Computed values

[HSE06 ΔSCF on r2SCAN geometries] amorphous InGaZnO4 cooled from the melt at 3 K/ps, Ga atom (neighbours O at 1.82, 1.83 and 1.89 Å; H at 1.63 Å; nearest metal Ga at 3.11 Å; 1.63 Å from the defect) at an O vacancy holding one H (charge +1; as H on metal; the missing O was bonded to 1 Ga and 3 Zn; nearest metals Ga at 1.8 Å, Zn at 1.9 Å, Zn at 2.9 Å, Zn at 3.1 Å and Ga at 3.3 Å) (remark: not checked against measurements; a learned potential made the glass; includes a lasting rearrangement of the glass; without the cell's charged background, about 0.2 eV higher per unit of positive charge): core-level Ga 2p binding-energy shift (relative to its element's mean in the defect-free film) = -0.06 eV